Computed values

According to a mean-field microkinetic model on optB88-vdW//rev-vdW-DF2 (worse than guessing on published processes), thermal ALD growth of ruthenium on the Ru(101̄1) surface by sequential exposure to Ru(C₆H₆)(1,3-cyclohexadiene) and O₂ (doses: 10 Pa for 2 s then 100 Pa for 10 s, with 5 s purges, chd: 1,3-cyclohexadiene) (remark: this model missed its lab check; the model has no sink for the precursor's carbon, so any that stays limits growth; no sign that the precursor is stable; saturation is unsure, as dense layers rebuild the surface) has an upper edge of the ALD window within the scanned range of 50 to 400 °C of 400 °C.
According to HSE06 hybrid DFT, Ga on Zr's site next to N on O's site in monoclinic ZrO2 (P21/c) (charge +1, spin 1/2, on the O site with 3 Zr at a mean 2.09 Å, about C1 symmetry, nucleus: Zr with 7 O at 2.01 to 2.38 Å and 1 N at 2.95 Å, 2.95 Å from the atom with the most spin) (remark: this charge is never the stable one; the isotropic part is numerically unsure by about 3 MHz; the isotropic part lacks core polarization) has a ⁹¹Zr isotropic hyperfine coupling constant of -4.46 MHz.
According to DD-PBE0 on HSE06 geometries, Ga on Al's site next to a vacancy of O in θ-Al2O3 (C2/m) (charge -1, spin 1/2, on the Al site with 4 O at a mean 1.77 Å and the O site with 3 Al at a mean 1.79 Å, about C1 symmetry, nucleus: Al with 3 O at 1.81 to 1.88 Å and 1 Ga at 2.42 Å, 2.99 Å from the atom with the most spin) has an aluminum-27 nuclear quadrupole coupling eQV_zz/h of -8.57 MHz and a Voronoi spin population of the atom of 0.203 electrons.
At the PBEsol ΔSCF on HSE06 geometries level, an O atom (bonded to 3 La at 2.29 to 2.57 Å; 2.2 Å from the defect's centre; 5.2 Å into the amorphous La2O3 from the interface) at an O vacancy (charge +2; 3.5 Å into the amorphous La2O3 from the interface) in a stack of La₂O₃ on HfO₂ (both amorphous) (remark: atoms' shifts narrowly missed their lab check; one small model of the interface; includes a wider rearrangement of the stack) shows an O 1s binding energy shift relative to the average inside the defect-free amorphous La₂O₃ of -0.15 eV, an initial-state component of the O 1s binding-energy shift, referenced to the average peak position inside the pristine a-La₂O₃ of -0.01 eV and a screening contribution to the O 1s binding-energy shift with respect to the average inside the a-La₂O₃ without the defect of -0.14 eV.
At the r2SCAN on HSE06 geometries level, an interstitial Ir atom in beta-Si₃N₄ (charge 0, spin 1/2, about C1 symmetry, nucleus: Si with 4 N at 1.73 to 1.75 Å, 3.18 Å from the atom with the most spin) shows a Voronoi spin population of the atom of 0.000 electrons.
According to ωB97X-D3(BJ), the initial complex formed between InCl₃ and HBr in the gas phase before protolytic cleavage to InBrCl₂ and HCl (spin singlet) has an In–Cl separation for the bond that undergoes scission in the reaction of 2.31 angstrom, a Mayer bond order of the In–Cl bond broken in the reaction of 0.97, a H–Br separation for the bond that undergoes scission in the reaction of 1.43 angstrom, a Mayer bond order of the H–Br bond broken in the reaction of 0.94, a separation of the indium and bromine atoms between which the reaction forms a bond of 2.84 angstrom and a Mayer bond order of the In–Br bond formed in the reaction of 0.32.
At the r2SCAN meta-GGA level, an O atom (neighbours In at 2.14 Å (which has 5 O), In at 2.23 Å (6 O), In at 2.30 Å (6 O), In at 2.33 Å (4 O); 2.84 Å from the defect) at an O vacancy with one H 3.3 Å away (charge 0; as H on metal; the missing O was bonded to 1 In and 2 Zn; the metals nearest to the vacant site are In at 2.0 Å, In at 2.0 Å, In at 2.6 Å, In at 2.7 Å and In at 3.8 Å) in amorphous In-Zn oxide (In:Zn = 2:1) (remark: not checked against measurements; a learned potential made the glass; it may ionize in a larger cell; this form is never the stable one in HSE06) shows an A_iso(¹⁷O) of -51.7 MHz, a ¹⁷O hyperfine tensor eigenvalue closest to zero of -42.6 MHz, an intermediate-magnitude principal component of the oxygen-17 hyperfine interaction of -42.9 MHz and a largest-magnitude principal value of the ¹⁷O hyperfine tensor of -69.6 MHz.
At the RPBE//rev-vdW-DF2 level, the reaction SiHCl3* → SiHCl2* + Cl* on Si-terminated tetragonal MoSi2(112) precovered with 4.0 PF3 per nm² (1.24 nm² cell) (remark: the layer has a lower arrangement that the search missed; the search may have missed a lower arrangement of the layer; only an estimate, as no saddle converged; it binds differently on the clean surface) shows a difference in gas-referenced transition-state energy between the covered and clean surfaces (covered − clean) of 0.72 eV.
According to r2SCAN ΔSCF on r2SCAN+rVV10 geometries, an N atom (in C2H6NSb; bonded to 2 C and Sb) of the adsorbed product of the step O-H* + O-Sb(NMe2)2* → (O)2Sb(NMe2)* + HNMe2 (earlier: Sb(NMe2)3 binds at O-H and loses NMe2 as HNMe2) on amorphous SiO₂ with a surface OH density of 4.1 nm⁻² (coverage = 0.69/nm2) (remark: its lab check passed, but had no case like this; one small patch, and a learned potential made the glass; the surface is metastable, as it has a lower form; the product may have lower forms; less sure, as electrons probably drifted into a level that the hole pulls down) has a N 1s core-level binding energy (CLBE, from the surface's pre-adsorption vacuum level, aligned to one measured peak) of 403.86 eV.
According to HSE06 hybrid DFT, the N_O defect near the interface of SiO₂ with the polar faces of Al₀.₂₅Ga₀.₇₅N (interface 2 between Al₀.₂₅Ga₀.₇₅N (N face, (0001̄)) and amorphous SiO₂, 5.5 Å into the SiO₂, 2 Si nearest neighbours) (remark: one site in one model; its depth differs with its charge; this method missed its lab check) has a disproportionation energy U_eff for 2 D^q → D^(q+1) + D^(q−1), q = 0 of 0.24 eV.
At the harmonic transition-state theory on RPBE//rev-vdW-DF2 level, the reaction Al(CH3)2BrCl* → Al(CH3)2Br* + Cl* on Al-terminated D023-ZrAl3(110) shows a lg(k_fwd/s⁻¹) at 200 °C of 6.1, a lg(k_fwd/s⁻¹) at 300 °C of 7.3, a lg(k_fwd/s⁻¹) at 400 °C of 8.0 and a log10 of the reverse reaction rate per site in s⁻¹ at unit coverages and 300 °C of 6.1.
According to LC-ωPBE-D3(BJ)/SMD//B3LYP-D4 with no outer waters, the aqueous conversion of [Co(C2H4NO2)3]⁻ (octahedral, quartet, ligand bound by 3 amine N and 3 carboxyl O) to [Co(C2H4NO2)3(H2O)]⁻ (octahedral, quartet, ligand bound by 3 amine N and 2 carboxyl O) (balanced by liquid water; ligand, in any protonation state: glycinate) (remark: not checked against measurements) has a standard free energy change ΔG° at 25 °C of 29.9 kJ/mol.
According to r2SCAN on r2SCAN+rVV10 geometries, a surface Si atom (bonded to 2 Si and Ge, and to N of the adsorbate; 0.6 Å below the adsorbate-free surface's top heavy atom) beside intact adsorbed HNMe2 on bare Si0.5Ge0.5(100), with buckled dimers (p(2×2)) (coverage 0.82 per nm²) (remark: one random arrangement of the alloy) has a Bader atomic charge q(Si) in the electronic ground state of 0.32 e and a final-state partial charge on Si from Bader analysis, including the charge of the core hole of -0.43 e.
At the PBEsol on r2SCAN+rVV10 geometries level, paired Gd_Hf and V_O at the 180° DW on (100) in o-Hf₀.₅Zr₀.₅O₂ (Pca2_1) (tetragonal mode reversed, polar layers unshifted, cations ordered in alternating (001) planes, net defect charge +1, positions (0, 0, 0) and (0.25, -0.25, 0.25) in the non-polar parent unit cell, O site with CN = 3, 51 Å² of wall per defect pair) (remark: not checked against measurements; uncorrected for its images' field, which can attract the wall) shows an absolute domain-to-domain energy difference of the defect of 0.008 eV.
According to r2SCAN meta-GGA, Si on Al's site near the interface of amorphous Al2O3 on amorphous InGaZn4O7 (0.5 Å into the amorphous Al2O3 from interface 1, at a site bonded to 5 O) (remark: one site in one model; shallow levels aren't counted) has a stable charge q between the valence and conduction band edges of a-InGaZn₄O₇ of 1 e.
At the r2SCAN meta-GGA level, the Te self-interstitial in zinc-blende CdTe (F4̄3m, cubic) (in the q = 0 charge state) shows an avg. Bader charge (2 Te sites, 4.9 Å from defect center) of -0.58 e, an avg. Bader charge (2 Cd sites, 5.3 Å from defect center) of 0.61 e and an avg. Bader charge (2 Cd sites, 5.4 Å from defect center) of 0.60 e.
According to HSE06 ΔSCF, a C atom (bonded to 1 C at 1.56 Å and 3 Si at 1.92 to 1.95 Å; 1.7 Å from the defect's centre; 2.4 Å into the 4H-SiC from the interface) at a Si vacancy (charge +1; spin moment 1 μB; 3.8 Å into the 4H-SiC from the interface) in a stack of SiO₂/4H-SiC(112̄0) (remark: atoms' shifts narrowly missed their lab check; one small model of the interface; the mean of any spin-split line; atoms move off their sites) has a ΔE_B(C 1s) relative to the mean E_B inside the 4H-SiC without the defect of 1.20 eV.
According to transition-state theory on r2SCAN+rVV10, the reaction Si-O + H2O → Si-OH + H-O of one molecule with one Si-O bond in TiSi₂O₆ in non-crystalline form (one scissile bond (1.66 Å, chosen for a low TS), attacked Si center bound to 4 O, leaving-group O to 1 Si and 1 Ti at 142° to the scissile bond) (remark: not checked against measurements; a learned potential made the glass; other bonds change too; may be several orders of magnitude too high; the search is unsure in glasses with a metal; rough, as the saddle's unstable mode wasn't resolved; counted from a lower form of the glass; no tunnelling or back reaction) has a log10 of the number of reactions per bond per second at 25 °C when equilibrated with the gas at 1 bar of 5.2.
At the TASK level, V_O near the interface of amorphous HfO₂ deposited on monolayer WS₂ (distance to interface 2 = 3.0 Å, in a-HfO₂, Hf coordination number 4) (remark: one site in one model; a nearby site is lower; a lower state of another sort isn't counted; a lower structure may be missing; the same calculation in HSE06 missed its lab check) shows a disproportionation energy U_eff for 2 D^q → D^(q+1) + D^(q−1), q = +1 of 0.17 eV.
According to r2SCAN on r2SCAN+rVV10 geometries, the reaction P=O + H2 → P(H)-OH of one molecule with one P=O bond in P-doped silica glass (PSG, atomic P/Si = 1/8, Si₃₂P₄O₇₄ supercell) (3-bond average, typical sites) (remark: the same calculation in r2SCAN+rVV10 missed its lab check on reaction energies; the glass is a bond-switching model) has an E(product) − E(empty glass) − E(free molecule) of 0.76 eV.
According to HSE06 hybrid DFT, Rh on Hf's site in HfZrO4 (Pc) (polar orthorhombic phase, Hf and Zr in alternate (001) planes, charge 0, spin 1/2, about C1 symmetry) has a N↑ − N↓ summed over all Hf atoms of 0.00 electrons, a N↑ − N↓ summed over all O atoms of 0.27 electrons, a N↑ − N↓ summed over all Rh atoms of 0.71 electrons and a N↑ − N↓ summed over all Zr atoms of 0.01 electrons.
At the HSE06 on r2SCAN geometries level, a Zn atom (bonded to 4 O at 1.90 to 2.10 Å) in a-In–Ga–Zn–O with cation ratio In:Ga:Zn = 5:1:3 (defect-free quenched configuration #6) (remark: such values missed their lab check; a learned potential made the glass) shows a ⁶⁷Zn NMR quadrupolar coupling parameter C_Q of -29.4 MHz.
At the HSE06 hybrid DFT level, Al on Ge's site next to N on Ge's site in diamond-cubic Ge (Fd-3m) (net spin 0 μB at charge 0 and 1 μB at charge -1) (remark: one charge is never the lowest (negative U)) shows an acceptor level (−1/0) above E_v of 0.60 eV and an acceptor level (−1/0) below E_c of 0.20 eV.
At the r2SCAN meta-GGA level, substitutional Te on the Sb site at the Sb-core 90° Shockley partial in GaSb (F4̄3m, cubic) (Burgers vector 1/6⟨112⟩, line along ⟨110⟩, glide plane (111), core structure: glide set, with the double-period reconstruction, one defect per 17.3 Å of line) (remark: this method missed its lab check in Si; includes the potential of a charged line, which depends on the cell) shows a dislocation binding energy for a Fermi level 0.07 eV above the valence band maximum, positive if attractive of 0.35 eV and a dislocation binding energy for a Fermi level 0.35 eV above the valence band maximum, positive if attractive of 1.14 eV.
At the ωB97M-V/SMD//B3LYP-D4 level, the intermediate state in Sn-O bond cleavage by H₃PO₄(aq) in SnO₂ modeled as the cluster Sn(OH)₂F-OSn(OH)₃ (3 further explicit waters, etchant at 1 mol/L, a path on which the metal first binds the new group; at this point: with the bond whole and a new group other than water on the metal) shows a Sn(central)–O(leaving) Wiberg index of 0.41, a charge of the central Sn in Knizia's intrinsic atomic orbital scheme of 2.01 e and an IAO charge on the leaving O of -0.84 e.
According to r2SCAN ΔSCF on r2SCAN+rVV10 geometries, a C atom (in C4F5; bonded to 2 F and C, and to Ga of the surface) of reacted hexafluorobutadiene (split into F (on Ga) and C4F5 (on Ga and O)) on clean (010) surface of β-Ga₂O₃ (coverage = 0.73/nm2) (remark: its lab check passed, but had no case like this; the surface is metastable, as it has a lower form; other products may be lower) has a C 1s core-level binding energy (CLBE, from the surface's pre-adsorption vacuum level, aligned to one measured peak) of 293.87 eV.
According to r2SCAN meta-GGA, an unsupported Ø 0.45 nm nanowire with [001] axial orientation, made of TiSi₂ (Cmcm, orthorhombic) (wire stoichiometry TiSi₃, 4 atoms in the 1D unit cell) (remark: partly reconstructed from the ideal cut; magnetic here, unlike the bulk, perhaps spuriously) has a density of states at the Fermi level of 0.494 states/(eV atom).
According to GGA-PBEsol, Heᵢ diffusion in body-centered cubic Nb (path: the lowest for long-range travel) (remark: this method makes the host too soft in shear; an unconfirmed saddle; this method missed its lab check) has a migration barrier at a hydrostatic volumetric strain of -1.5% of 0.102 eV, a migration barrier at a hydrostatic volumetric strain of +1.5% of 0.090 eV, a migration energy at -2% biaxial strain in the (110) plane for the most favorable orientation of 0.096 eV, a migration energy at +2% biaxial strain in the (110) plane for the most favorable orientation of 0.113 eV, an activation energy for migration in the most favorable orientation, uniaxially stressed along [100] to -1% strain of 0.102 eV and an activation energy for migration in the most favorable orientation, uniaxially stressed along [100] to +1% strain of 0.105 eV.
At the r2SCAN meta-GGA level, an In atom (bonded to 5 O; 3.50 Å from the defect) at an O vacancy (charge +2; the missing O was bonded to 2 In, 1 Ga and 1 Zn; nearest metals In at 2.0 Å, Ga at 2.1 Å, In at 2.6 Å, Zn at 2.8 Å and Zn at 3.2 Å) in a-In–Ga–Zn–O with cation ratio In:Ga:Zn = 3:1:2 (remark: not checked against measurements; a learned potential made the glass; includes a lasting rearrangement of the glass; without the cell's charged background, about 0.2 eV higher per unit of positive charge; with the core hole its sign may differ) shows an initial-state In 1s core-level binding energy shift relative to the In average in the defect-free film of 0.01 eV and a defect-induced initial-state shift in the In 1s binding energy of the same atom of 0.02 eV.
According to DD-PBE0, O interstitial in amorphous InGaZnO₄ (at a site where it rests at charge 0 as a peroxide ion, with O bonded to Ga at 2.05 Å, and O bonded to In at 2.15 Å, In at 2.21 Å, In at 2.65 Å) (remark: a learned potential made the glass; not checked against measurements, and a related check on crystals missed; a single hole may be bound too weakly; one site in one model; includes a lasting rearrangement of the glass) has a double acceptor level (−2/−1) below E_c of 1.57 eV and a double acceptor level (−2/−1) above E_v of 1.85 eV.
According to r2SCAN on r2SCAN+rVV10 geometries, an unsupported 6-cation-layer HfO₂ (111) slab cleaved from the monoclinic P21/c phase (bare, doped with 1 Al for Hf and 1 interstitial H per 49 Å² cell, dopants in the middle layers) (remark: not checked against measurements) has an energy of solution of aluminum from corundum and H₂O, forming monoclinic HfO₂ of 1.038 eV per Al and an absolute change in vacuum-level offset upon doping of 0.20 eV.
At the r2SCAN+rVV10 level, a polar tetragonal (P4mm) PbTiO₃(001) slab between the (001) faces of two short-circuited iridium electrodes (16 cation planes thick, ending in TiO2 below and PbO above, fcc Ir strained to fit the film, abrupt single-domain model, polarized away from the top interface, planes counted from the interface that the polarization points away from) (remark: not checked against measurements) shows an out-of-plane polar cation–anion displacement in cation layer 7 of 0.33 angstrom, an out-of-plane polar cation–anion displacement in cation layer 8 of 0.26 angstrom, an out-of-plane polar cation–anion displacement in cation layer 9 of 0.33 angstrom, an out-of-plane polar cation–anion displacement in cation layer 10 of 0.26 angstrom, an out-of-plane polar cation–anion displacement in cation layer 11 of 0.32 angstrom and an out-of-plane polar cation–anion displacement in cation layer 12 of 0.25 angstrom.